MoTe2 (molybdenum ditelluride), nanosheet by DFT (PBEsol) => valence band maximum below the vacuum level 4.93 eV
Bi3SbTe6, sheet, -2.4% uniaxial strain along a shortest lattice vector by DFT (PBE) => valence band maximum below the vacuum level 5.20 eV